First-principles data

formula; space group; system; method; remark; result; experiment
Ge1 La1 Rh1; I4_1md, #109; -; HISS+SOC; -; mean density of states in a window of roughly ±0.2 eV centred on EF 0.426 states/eV per atom; -
ordered In0.5Al0.5As0.25Sb0.75; C2, #5; Si_In, 1/8 substitution; DFT-HSE06; -; "calculated maximum gap around the Fermi energy 0.711 eV; calculated HOMO-LUMO energy gap ΔEHL 0.000 eV"; -
Ca2Ni; Cmcm; -; DFT-PBEsol; -; mean density of states in a window of roughly ±0.2 eV centred on EF 0.708 states/eV per atom; -
ordered In0.125Ga0.375Al0.5Sb; C2, #5; -; PET-OMAD-S (machine-learned potential); -; bulk modulus B0 49 GPa; -
CaTl3; Pm-3m; (111) surface, 16.5 Å film; DFT-r2SCAN; -; surface formation energy 0.43 J/m^2; -
Cu2 Gd1 Ge2; I4/mmm, #139; -; DFT-r2SCAN; -; "mean density of states in a window of roughly ±0.2 eV centred on EF 0.228 states/eV per atom; degree of spin polarisation around EF -4.29 %; largest local magnetic moment (spin contribution) 6.814 Bohr magnetons"; -
AlOCl; -; neutral Cl vacancy in a sheet, 24-atom cell; DFT-r2SCAN; -; "vertical height h between the lowest and highest atoms 5.513 angstrom; mean outward relaxation of the nearest neighbours around the defect -0.091 angstrom; maximum change in position of a host atom 0.093 angstrom"; -
LaNi2Ga; -; (10-10) film, about 11 Å thick (on the ordered crystal's own axes), with Ce for the outermost La; DFT-PBEsol; -; workfunction 3.75 eV; -
Sn4Se3S; Cm; -; DFT-HSE06; doubtful: it includes the strain energy of another functional's geometry; mixing energy relative to SnSe and SnS in the Cmcm structure 1.260 meV/atom; -
ordered Pd4Te0.5Se0.5; C2, #5; -; DFT-HSE06; doubtful: it includes the strain energy of another functional's geometry; mixing energy relative to Pd4Te and Pd4Se in the Fdd2 structure 6.943 meV/atom; -
Mo2S3Te; Pmm2; Fe substituting for Mo (site 4 of 4), 1 in 8; MACE-MPA-0 (machine-learned potential); doubtful: it includes the strain energy of another functional's geometry; substitution energy E_sub 2.47 eV; -
Co1 Hf1 In1 Ni1; F-43m, #216; (110) slab, 8.7 Å thick film; DFT-HSE06; -; calculated bandgap 0.00 eV; -
half-Heusler ZrIrAs; F-43m, #216; -; rev-vdW-DF2; -; calculated bandgap 0.33 eV; -
As1 Cl1 Nb1 O5 Rb1; P4/nmm, #129; (100) slab, 6.7 Å thick film; DFT-PBEsol; -; surface formation energy 0.35 J/m^2; -
Co3 Hf2 Mn1; R-3m, #166; -; DFT (LDA); -; "mean density of states in a window of roughly ±0.4 eV centred on EF 1.167 states/eV per atom; degree of spin polarisation around EF 4.61 %; largest local magnetic moment (spin contribution) 1.679 Bohr magnetons"; -
La1 Sn6 Ta6; P6/mmm, #191; neutral Va_Ta, 26-site supercell; DFT-HSE06; -; mean density of states in a window of roughly ±0.4 eV centred on EF 0.362 states/eV per atom; -
Cu2 Fe1 Se4 Si1; Fmm2, #42; Sb_Si, 1/4 substitution; DFT-PBEsol; doubtful; "total spin magnetic moment of the cell 0.294 Bohr magnetons; largest local magnetic moment (spin contribution) 3.027 Bohr magnetons"; -
BaSrGe3; Cmcm; (100) surface, 9.7 Å film; DFT-HSE06; -; workfunction 3.07 eV; -
chalcopyrite copper gallium selenide; I-42d, #122; (110) slab, 4.0 Å thick film; DFT-HSE06; -; calculated bandgap 3.07 eV; bulk CuGaSe2 (chalcopyrite, I-42d): band gap 1.64 eV (direct)
ordered Mg0.75Zn0.25Se; P-43m, #215; -; r²SCAN+D3(BJ)-ATM; -; "calculated maximum gap around the Fermi energy 2.803 eV; calculated HOMO-LUMO energy gap ΔEHL 2.803 eV"; -
Pd3Sn2S2; I213; Bi substituting for Sn, 1 in 8; HSE12s; -; mean density of states in a window of roughly ±0.4 eV centred on EF 0.260 states/eV per atom; -
wurtzite InP; P63mc; Sb substituting for P, 5.56% Sb; DFT-r2SCAN; -; "cell length a 4.193 angstrom; length of lattice vector c 6.888 angstrom; average bond length at the dopant site (4 nearest neighbors) 2.756 angstrom; ΔV_atom/V_atom 1.784 %"; -
Al1 Ga2 In3 Sb6; Pmm2, #25; Ge_Sb (site 5 of 6), 1/12 substitution; DFT-PBEsol; -; calculated HOMO-LUMO energy gap ΔEHL 0.000 eV; -
Bi4 Cd1 Ga4 S1; R3m, #160; -; r²SCAN+D4; -; E_f -0.15 eV per atom; -
Bi1 Ca1 Cu1; Pnma, #62; (010) slab, 6.9 Å thick film; DFT-HSE06; doubtful: it includes the strain energy of another functional's geometry; surface formation energy 0.69 J/m^2; -
Ni2Mn3O8; C2/m; -; DFT-HSE06; -; "calculated maximum gap around the Fermi energy 2.995 eV; calculated HOMO-LUMO energy gap ΔEHL 2.995 eV; largest local magnetic moment (spin contribution) 2.720 Bohr magnetons"; -
C1 Hf3 Sb1; Cmcm, #63; Cl_C, 1/6 substitution; rMS-RPBEl; -; mean density of states in a window of roughly ±0.4 eV centred on EF 0.396 states/eV per atom; -
F1 H3 K4; I4/mmm, #139; -; DFT-HSE06; -; "cell length a 5.566 angstrom; length of lattice vector c 11.19 angstrom; calculated density 1.710 g cm⁻³; mean nearest-neighbour distance 2.747 angstrom; shortest interatomic distance 2.687 angstrom"; -
Bi1 Ca2 Sb1; R3m, #160; neutral Bi_i, 32-site supercell; DFT-HSE06; -; mean density of states in a window of roughly ±0.4 eV centred on EF 0.214 states/eV per atom; -
Ga4 N1 P2 Sb1; P3m1, #156; neutral Va_Ga (next to 3 P), 32-site supercell; DFT-r2SCAN; -; mean density of states in a window of roughly ±0.4 eV centred on EF 0.131 states/eV per atom; -
Ag1 F6 K1; R-3m, #166; (11-20) slab, 11.5 Å thick film; HSEsol; -; calculated smallest direct gap 3.454 eV; -
TiTaMo2; P4mm; (110) surface, 11.1 Å film; DFT (LDA); doubtful: it includes the strain energy of another functional's geometry; surface formation energy 2.72 J/m^2; -